{"compound": "Cl substituting for Si at the coincidence interface of C54 TiSi2(001) with N-terminated wurtzite AlN(000-1)", "system": "one solute atom per 0.79 nm², matched at 4:9 surface cells, rotated by 0.1°, AlN strained by 2.5% and 1.9%, with a the shortest axis and c the longest", "method": "RPBE", "remark": "not checked against measurements; an idealized interface, with no sites tried inside the AlN", "segregation energy from a substitutional site in bulk TiSi2 (negative if bound) (most stable site) [eV]": -1.61}
{"compound": "Ag substituting for Ti at the (113) twin boundary in C54 TiSi2", "system": "substituting on the most open Ti site, one solute atom per 0.72 nm², with a the shortest axis and c the longest", "method": "r²SCAN", "remark": "not checked against measurements", "segregation energy from a substitutional site in bulk TiSi2 (negative if bound) [eV]": -0.95}
{"compound": "Ru-for-Ti substitution at the coherent TiSi2(C54)(001)/O-terminated SiO2(α-quartz)(0001) interface", "system": "one solute atom per 0.59 nm², matched at 1:1 surface cells, rotated by 0.1°, SiO2 strained by -2.9% and -3.4%, with a the shortest axis and c the longest", "method": "GGA-PBEsol", "remark": "not checked against measurements; an idealized interface, with no sites tried inside the SiO2", "segregation energy from a substitutional site in bulk TiSi2 (negative if bound) (most stable site) [eV]": -0.27}
{"compound": "Si→Sb substitution at the coincident-site-lattice interface of C54 TiSi2(001) and two-layer graphene", "system": "substituting for Si 1.7 Å from the interface plane, one solute atom per 0.59 nm², matched at 1:4 surface cells, rotated by 0.1°, graphene strained by -2.8% and -3.4%, with a the shortest axis and c the longest", "method": "r2SCAN+rVV10", "remark": "not checked against measurements; an idealized interface, with no sites tried inside the graphene", "segregation energy from a substitutional site in bulk TiSi2 (negative if bound) [eV]": -1.01}
{"compound": "W_Si at the coincidence-site interface between C54 TiSi2(001) and 3C-SiC(111) terminated by Si", "system": "one solute atom per 0.59 nm², matched at 3:7 surface cells, rotated by 10.7°, SiC strained by 1.6% and 1%, with a the shortest axis and c the longest", "method": "GGA-PBEsol", "remark": "not checked against measurements; an idealized interface, with no sites tried inside the SiC", "segregation energy from a substitutional site in bulk TiSi2 (negative if bound) (most stable site) [eV]": -2.56}